Simulation summary

pristine GaN(10-10), As atom (bonded to 3 H, and to Ga of the surface) of intact adsorbed AsH3, coverage 1.01 per nm² by r2SCAN ΔSCF on r2SCAN+rVV10 geometries (remark: its lab check passed, but had no case like this; its calibration, in a metal, may not carry over) → core-level As 3d5/2 binding energy (from the vacuum level of the adsorbate-free surface, calibrated to one measured line) 48.57 eV
bare Si0.5Ge0.5(100) slab with surface dimers buckled in a p(2 × 2) pattern, As atom (in AsH2; bonded to 2 H, and to Si of the surface) of reacted AsH3 (split into AsH2 (on Si) and H (on Si)), coverage 0.82 per nm² by r2SCAN ΔSCF on r2SCAN+rVV10 geometries (remark: its lab check passed, but had no case like this; one random arrangement of the alloy; its calibration, in a metal, may not carry over; other products may be lower) → core-level As 3d5/2 binding energy (from the vacuum level of the adsorbate-free surface, calibrated to one measured line) 46.26 eV
bare In0.5Ga0.5As(110), surface As atom (bonded to 2 Ga and In, and to C of the adsorbate; 0.4 Å below the adsorbate-free surface's top heavy atom) beside intact adsorbed hexafluoroacetylacetone (enol), coverage 0.69 per nm² by r2SCAN ΔSCF on r2SCAN+rVV10 geometries (remark: its lab check passed, but had no case like this; the alloy is an ordered stand-in; its calibration, in a metal, may not carry over) → core-level As 3d5/2 binding energy (from the vacuum level of the adsorbate-free surface, calibrated to one measured line) 46.19 eV
bare InAs(110), surface As atom (bonded to 3 In, and to Ti of the adsorbate; 0.4 Å below the adsorbate-free surface's top heavy atom) beside the adsorbed product of the step TiCl4 → TiCl3* + Cl*, coverage 0.64 per nm² by PBEsol ΔSCF on r2SCAN+rVV10 geometries (remark: its lab check passed, but had no case like this; its calibration, in a metal, may not carry over; the product may have lower forms) → core-level As 3d5/2 binding energy (from the vacuum level of the adsorbate-free surface, calibrated to one measured line) 45.69 eV
pristine GaAs(110), surface As atom (bonded to 3 Ga, and to Si of the adsorbate; 0.4 Å below the adsorbate-free surface's top heavy atom) beside reacted SiH2I2 (split into H2ISi (on As) and I (on Ga)), coverage 0.74 per nm² by HSE06 ΔSCF on r2SCAN+rVV10 geometries (remark: its lab check passed, but had no case like this; its calibration, in a metal, may not carry over; other products may be lower) → core-level As 3d5/2 binding energy (from the vacuum level of the adsorbate-free surface, calibrated to one measured line) 46.31 eV
a-Al2O3 with F coverage of 7.2 nm⁻², As atom (bonded to 3 H, and to Al of the surface) of intact adsorbed AsH3, coverage 0.90 per nm² by r2SCAN ΔSCF on r2SCAN+rVV10 geometries (remark: its lab check passed, but had no case like this; one small patch, and a learned potential made the glass; the surface is metastable, as it has a lower form; its calibration, in a metal, may not carry over) → core-level As 3d5/2 binding energy (from the vacuum level of the adsorbate-free surface, calibrated to one measured line) 50.09 eV